Simulation summary

| Compound | Space group | Case | Method | Result | observed |
|---|---|---|---|---|---|
| Na2InBS4 | I-4 | - | hybrid DFT (HSE06) | theoretical smallest direct gap 3.691 eV | - |
| tetragonal La$_{2}$ScAlO$_{6}$ | I4/m, no. 87 | - | hybrid DFT (HSE06) | theoretical smallest direct gap 4.950 eV; median photon energy hν for optical transitions 10.42 eV | - |
| tetragonal Mg$_{2}$GeO$_{4}$ | I4/mmm, no. 139 | at 16 GPa | hybrid DFT (HSE06) | theoretical smallest direct gap 5.726 eV; direction-averaged hole mass m$_{h}$ (harmonic mean) 1.137 m0 | Mg2GeO4 (spinel, Fd-3m): optical gap = 5.1 eV (film, spectroscopic ellipsometry) |
| trigonal GaAl$_{2}$Sb$_{3}$ | P3m1, no. 156 | P3m1 order with 17% unlike pairs | DFT (r2SCAN) | theoretical smallest direct gap 0.736 eV | - |